DFT results

Compound & Symmetry & Method & Superconducting temperature by anisotropic Eliashberg theory in r2SCAN [K] & experiment \\
\hline
Li$_2$PdH$_3$ & Immm, no. 71 & anisotropic Eliashberg theory in r2SCAN & 20.0 & - \\
SrAlSi & P$\bar{6}$m2, no. 187 & anisotropic Eliashberg theory in r2SCAN & 5.2 & SrAlSi (phase not stated): superconducting temperature 5.1 K \\